crystal  symmetry  system  method  result  experiment
Li4ZnSi2  R-3m  -  a sum over the Fermi surface (r2SCAN on LDA's structure, without spin-orbit coupling)  highest ρλ among the transport axes 940.2 10⁻¹⁶ Ω m²; transport spin polarisation Pt (negative for minority spin) 0.0 %  -
CaGa2Te4  I422  -  r2SCAN  density 5.16 g/cm3; energy above the convex hull of competing phases 47 meV atom⁻¹; E_coh 3.20 eV atom⁻¹  -
K2P2S6  Immm  -  LDA  inverse absorption coefficient α⁻¹ at 30.4 nm from time-dependent density functional theory 101.9 nm; inverse absorption coefficient α⁻¹ at 58.4 nm from time-dependent density functional theory 15.5 nm; R(30.4 nm) from TDDFT 0.34 %; R(58.4 nm) from TDDFT 5.2 %; absorption length ratio L_abs(30.4 nm)/L_abs(58.4 nm) 6.6  -
mercury telluride  P3221  -  r2SCAN  optical dielectric constant 13.71  HgTe (zincblende, F-43m): electronic permittivity 14
KTlC4  P-3m1  -  r2SCAN+rVV10  cell volume per atom 18.5 Å^3/atom  -
CaZn  Pm-3m  -  r2SCAN  fraction of incident solar radiation absorbed by a flat surface 30 %; Q_LSP (−ε′/ε″) at 250 nm 0.77; 250 nm reflectivity 51 %; visible light transmittance of a film 10 nm thick 37 %  -
thorium diantimonide  P4/nmm  -  LDA  density 9.38 g/cm3; density of states at the Fermi level 0.35 per eV per atom  -
PtSeS  R3m  -  r2SCAN+rVV10  formation energy from the elements -0.42 eV atom⁻¹  -
Ti2In5  P4/mbm  -  r2SCAN+rVV10  formation energy from the elements -0.27 eV atom⁻¹  -
K2TlAlS4  I-4  -  r2SCAN  density 3.31 g/cm3; energy above the convex hull of competing phases 38 meV atom⁻¹; E_coh 3.52 eV atom⁻¹  -
BaNdO(BO3)  Amm2  -  r2SCAN  optical dielectric constant 3.50; lowest Γ-point optical vibrational wavenumber 42 cm-1; wavenumber of the highest vibrational mode at the Brillouin zone center with TO–LO splitting 1367 cm-1; average frequency of the IR-active modes 141 cm-1  -
ScZnSi  P-6m2  -  r2SCAN+rVV10, from the optical spectrum  intraband plasma frequency 4.65 eV  -
CsV3O6(SeO3)2  P63  -  GW (G0W0@r2SCAN)  calculated bandgap 4.42 eV  -
Li2PtGe  F-43m  -  anisotropic Eliashberg theory in PBEsol  anisotropic Eliashberg Tc 1.3 K  -
La3ONS2  C2/m  -  r2SCAN  static dielectric constant κ 17.8  -
Na20Sr6P3  P-3  wavelength: 633, thickness: 10  r2SCAN  633 nm reflectivity contrast between light polarizations 3 points  -
CdCl  C2/m  -  r2SCAN+rVV10  calculated ΔE (lowest direct gap − fundamental gap, free-standing 1L) 0.37 eV; isolated-layer ionization energy IE (work function if metallic) 6.14 eV; vacuum potential step across an isolated monolayer 0.00 eV; calculated band gap shift of the free-standing single layer relative to the bulk 0.64 eV; net magnetic moment per unit area of a freestanding monolayer 0 μB per nm²  -
Re2Al3Si  P4mm  -  r2SCAN  formation energy from the elements -0.40 eV atom⁻¹  -
AcPo  Fm-3m  -  r2SCAN+rVV10  net magnetization 0.00 μ_B/atom  -
rhombohedral BiI3  R-3  -  HSE06+D3  formation energy from the elements -0.47 eV atom⁻¹  formation enthalpy -151 kJ/mol (298 K)
rock-salt SnTe  Fm-3m  -  r2SCAN+rVV10  formation energy from the elements -0.28 eV atom⁻¹  formation enthalpy -61.1 kJ/mol (cubic)
KNaLi12S7  I4mm  -  HSE06  calculated bandgap 4.05 eV  -
TlErTe2  R-3m  temperature: 600, carriers: holes, doping: 19  perturbation theory (PBEsol)  clamped-ion permittivity ε∞ used for AMSET transport calculations 10.8  -
HgGeTeO6  P312  temperature: 300  Boltzmann equation in PET-MAD (on a structure that the potential relaxed and DFT didn't)  Λ50 at 300 K (phonon BTE, MLIP) 8.6 nm  -
NaSnAs  Pca21  -  r2SCAN  effective mass of electrons 0.44 m_e  -
LiSbSi2O6  Pbcn  -  r2SCAN  calculated bandgap 4.20 eV  -
LaCuZnAs2  P3m1  -  DD-r2SCANH with spin-orbit coupling  calculated bandgap 0.40 eV  -
Ti2Cu2SiP  Pmc21  -  r2SCAN  formation energy from the elements -0.69 eV atom⁻¹  -
Ba6ZnSn3Nb2O18  I4/mmm  carriers: holes  HSE06 with spin-orbit coupling where it matters, averaged at 300 K  direction-averaged hole mass from HSE06 0.70 m_e  -
SrRhSi  P213  -  r2SCAN  net magnetization 0.00 μ_B/atom  -
vanadium pentoxide  C2/m  -  r2SCAN+rVV10, averaged at 300 K  ⟨mh*⟩ 4.54 m_e  -
Heusler Pd2ZrIn  -  -  r2SCAN  cell volume per atom 17.8 Å^3/atom  -